Computed values

a single Pt adatom on Ta(110) under 1.5% of biaxial tension was studied in r2SCAN+rVV10, where its distance to the closest Ta atom at the transition state for the easiest surface hop equals 2.48 Å, its adatom z coordinate at the saddle point of the easiest hop, with the clean surface's topmost atom at z = 0 equals 1.90 Å, its net Bader charge at the saddle point of the lowest-energy hopping path equals -1.03 e and its abs(ms) of the adatom from Hirshfeld partitioning, saddle point of the lowest-barrier hop equals 0.00 μ_B.